Calculations on SiCl3At (Pmn21) with rev-vdW-DF2 yield an electron effective mass m* of 0.73 m_e. Calculations on Zr2CrIr2CuGa2 (P-4m2) with MACE-MPA-0 (machine-learned potential) yield a ΔE_f of -0.48 eV atom⁻¹. With rev-vdW-DF2, we obtain for NbNO2F6 (C2/m) an atomic volume of 13.8 Å3/atom. With HSE06, we obtain for alpha-CaF2 a calculated E_gap of 9.35 eV. Measurements on CaF2 (Fm-3m) find a band gap of 11.8 eV.